DFT results

Formula & Case & Method & Remark & Result \\
\hline
cyclo[CH2CH2CH2CH2CH2CH2CHCH]* on Al/Ir-terminated IrAl(110) & - & rev-vdW-DF2 & this method missed its lab check & energy of adsorption (negative = exothermic) -1.60 eV; formation energy ΔE_f with respect to gaseous CH4 and H2 5.26 eV \\
adsorbed cyclo[CH(SiI3)CHCHCHCH] on the Si-terminated CoSi2(111) surface & - & r2SCAN+rVV10//rev-vdW-DF2 & the same calculation in rev-vdW-DF2 missed its lab check & energy of adsorption (negative = exothermic) -1.31 eV; formation energy (gas-phase reference states: HI, SiH4, CH4, H2) 3.18 eV \\
As(OEt)3 adsorbed on α-cristobalite SiO2(101) with 4.9 single silanols per nm² & coverage 0.61 per nm², intact & HSE06-D3//r2SCAN+rVV10 & the same calculation in r2SCAN+rVV10 missed its lab check & adsorption energy, defined as E(adsorbate/surface) − E(surface) − E(free adsorbate) -1.19 eV \\
adsorbed AlF2I on Al-terminated Al3Ta(110) & - & r2SCAN+rVV10//rev-vdW-DF2 & the same calculation in rev-vdW-DF2 missed its lab check & energy of adsorption (negative = exothermic) -2.78 eV; energy of formation from Al(s), HF(g), HI(g) and H2(g) -6.25 eV \\
C2H2 on the hydroxylated (001) facet of anatase-phase TiO2 carrying 4.7 terminal OH groups per nm² & coverage 0.78 per nm², intact & rev-vdW-DF2//r2SCAN+rVV10 & not checked against measurements; the real surface's reconstruction is left out & adsorption energy, defined as E(adsorbate/surface) − E(surface) − E(free adsorbate) -0.32 eV \\
TMA on Si(111) terminated by one F per top-layer Si atom & coverage 0.87 per nm², intact & RPA@PBEsol//r2SCAN+rVV10 & not checked against measurements; an idealized termination; counts from the monomer, though the vapour can be largely dimers & adsorption energy, defined as E(adsorbate/surface) − E(surface) − E(free adsorbate) -0.27 eV \\
atomic F adsorbed on Ir(111) precovered with 3.9 C per nm² & 1.03 nm² cell & optB88-vdW//rev-vdW-DF2 & the same calculation in rev-vdW-DF2 missed its lab check on clean surfaces; the search may have missed a lower arrangement of the layer & energy of adsorption (negative = exothermic) -3.56 eV; ΔE_ads relative to the clean surface (positive = weaker adsorption) 0.05 eV \\
AlMe2Cl adsorbed on fluorinated β-Ga2O3(010), with 2.9 terminal F and 8.7 bridging F per nm² & coverage 0.73 per nm², intact & RPA+rSE@PBEsol//r2SCAN+rVV10 & not checked against measurements; counts from the monomer, though the vapour can be largely dimers; the surface is metastable, as it has a lower form; at best metastable, as a reacted form is lower in r2SCAN+rVV10 & adsorption energy, defined as E(adsorbate/surface) − E(surface) − E(free adsorbate) -2.17 eV \\
C2H6 on unpassivated InP(110) & coverage 0.68 per nm², intact & HSE06-D3//r2SCAN+rVV10 & the same calculation in r2SCAN+rVV10 missed its lab check & adsorption energy, defined as E(adsorbate/surface) − E(surface) − E(free adsorbate) -0.37 eV \\
adsorbed SnCl4 on an unsupported MoS2 monolayer & coverage 0.72 per nm², intact & rev-vdW-DF2//r2SCAN+rVV10 & not checked against measurements & adsorption energy, defined as E(adsorbate/surface) − E(surface) − E(free adsorbate) -0.41 eV \\
CpH adsorbed on Al-terminated γ-TiAl(110) & - & rev-vdW-DF2 & this method missed its lab check & energy of adsorption (negative = exothermic) -0.66 eV; formation energy ΔE_f with respect to gaseous CH4 and H2 5.34 eV \\
Si2Cl6 adsorbed at the bare (-111) face of monoclinic HfO2 & coverage 0.76 per nm², intact & RPBE-D3//r2SCAN+rVV10 & not checked against measurements; at best metastable, as a reacted form is lower in r2SCAN+rVV10 & adsorption energy, defined as E(adsorbate/surface) − E(surface) − E(free adsorbate) -1.67 eV \\